DFT results

cubic perovskite RbPaO3(100) slab, different surface termination by r2SCAN+rVV10 (remark: may be polar) -> E_surf 1.5 J/m2
VV (q = 0) in 3C-SiC with strain components (+1.5%, +1.5%, 0%) and isotope fractions of 2.7% C-13 and 0.8% Si-29 by PBE (216 sites) and PyCCE -> ¹³C Fermi contact term at C1 48.9 MHz, number of nuclear memory qubits per defect 0.499, T2* 1.46 µs